Calculated properties

When Ca3MgC8 [Immm] is calculated with PET-OMAD-S (machine-learned potential) (remark: doubtful: the cell and its end members may not have kept one structure), the mixing enthalpy with respect to P42/mnm MgC2 and P42/mnm CaC2 is 30.99 meV per atom.